Calculated properties

Crystal	Space group	System	Theory	Remark	Result
rhombohedral InF3	R-3c	+0.75% biaxial strain in the (0001) plane	PET-OMat-S (machine-learned potential)	-	E_strain 0.097 meV per atom; mean in-plane stress σ∥ (positive = tensile) 0.130 GPa
hexagonal MnGeN2	P6_3/mmc	-	PBEsol	-	average DOS within approximately ±0.2 eV of the Fermi level 0.470 states/eV per atom; spin polarisation in the vicinity of the Fermi level 24.26 %; Voigt–Reuss–Hill shear modulus 102.8 GPa; Young's modulus (Voigt–Reuss–Hill average) 258.4 GPa; C11 261.6 GPa; C12 78.68 GPa
tetragonal AgAuSc	P4/mmm	-	TM	-	average DOS within approximately ±0.2 eV of the Fermi level 0.394 states/eV per atom
orthorhombic Bi2Zr3Sb	Cmcm	-	LDA	doubtful: it includes the strain energy of another functional's geometry	formation energy -0.58 eV atom⁻¹
Zn2Si2PSb2As	C2	+1.5% biaxial strain in the (001) plane	r²SCANh	-	theoretical minimum direct energy gap 1.064 eV
monoclinic Ca4Mg2As2BiSb	Cm	-	PBEsol	-	cell volume per atom 27.6 Å³ per atom
monoclinic FeZrScGe2	C2/m	-	MACE-MPA-0 (machine-learned potential)	-	cell volume per atom 17.1 Å³ per atom
tetragonal BeLiNaGeSe4	I-4	-0.5% uniaxial strain along [001]	HSE06	-	theoretical minimum direct energy gap 3.453 eV; directionally averaged hole effective mass (harmonic mean) 0.615 m_0; E_strain 0.035 meV per atom; uniaxial stress (tension positive) -0.081 GPa
Co3Cu3Sn2	Pm	-	MACE-MPA-0 (machine-learned potential)	doubtful: it relaxed to a cell whose proportions differ from the given one's by over 8%	lowest q = 0 optical phonon frequency ν_opt (minus sign if imaginary) 44.17 cm^-1
Ti3Te2Se	R32	-	r2SCAN	-	lowest q = 0 optical phonon frequency ν_opt (minus sign if imaginary) 126.4 cm^-1
cubic CO2	Fm-3m	at 6 GPa	r2SCAN	-	average DOS within approximately ±0.4 eV of the Fermi level 0.582 states/eV per atom
trigonal Zr2N2Te	P-3m1	-	r2SCAN	-	average DOS within approximately ±0.2 eV of the Fermi level 0.109 states/eV per atom